Calculated properties

At the r²SCAN on r²SCAN+rVV10 geometries level, a surface Ti atom (bonded to 8 Si, and to C of the adsorbate; 0.1 Å below the adsorbate-free surface's top heavy atom) beside reacted GaMe3 (split into C2H6Ga (on Si and Ti) and CH3 (on Si and Ti)) on bare C54-TiSi2(001) (coverage 0.64 per nm²) (remark: the thin slab distorts; the surface is metastable, as it has a lower form; other products may be lower) shows a Bader charge of Ti (ground state) of 1.21 e and a Bader charge of Ti (with the core hole, counting its charge) of 0.81 e.
At the r²SCAN on r²SCAN+rVV10 geometries level, a surface Ti atom (bonded to 5 N, and to C of the adsorbate; level with the adsorbate-free surface's top heavy atom) beside intact adsorbed 1,3-dimethylimidazol-2-ylidene on clean (100) surface of TiN (coverage 0.86 per nm²) (remark: the hole is probably overscreened in this small cell) shows a Bader charge of Ti (with the core hole, counting its charge) of 1.48 e.